clean (100) surface of TiN, H2 adsorbed on a full inhibitor layer of pivalic acid (bound by tBuCOOH → C5H9O2* + ½ H2; 3.9 per nm²), A = 1.78 nm², P = 10 Pa / transition-state theory on optB88-vdW//r2SCAN+rVV10 (remark: r2SCAN+rVV10 missed its lab check on layers' densities and losses; the reference surface relaxed to a lower form) / common logarithm of the fraction of sites occupied by the intact molecule at equilibrium at 250 °C, disregarding reactions -8.1
bare W(110), bis(acetylacetonato)dioxomolybdenum adsorbed on a full inhibitor layer of bis(dimethylamino)dimethylsilane (bound by SiMe2(NMe2)2 → SiC4H12N* + C2H6N*; 1.3 per nm²), 1.48 nm² cell, gas at 10 Pa / transition-state theory on r2SCAN+rVV10 (remark: not checked against measurements; the inhibitors move aside, over an unknown barrier; with estimated vibrations) / common logarithm of the fraction of sites occupied by the intact molecule at equilibrium at 250 °C, disregarding reactions 0.0
bare Ru(0001) surface, H2O adsorbed on a full inhibitor layer of 1-hexyne (bound by BuCCH → C6H9* + ½ H2; 6.3 per nm²), A = 1.57 nm², P = 10 Pa / transition-state theory on r2SCAN+rVV10 (remark: this method missed its lab check on layers' densities and losses) / common logarithm of the fraction of sites occupied by the intact molecule at equilibrium at 250 °C, disregarding reactions -7.8
a-HfO₂ with 6.7 F/nm², bis(cyclopentadienyl)ruthenium adsorbed, A = 1.19 nm², P = 10 Pa / transition-state theory on optB88-vdW//r2SCAN+rVV10 (remark: not checked against measurements; one patch of a glass that a learned potential made; the slab has a lower form) / common logarithm of the fraction of sites occupied by the intact molecule at equilibrium at 250 °C, disregarding reactions -2.8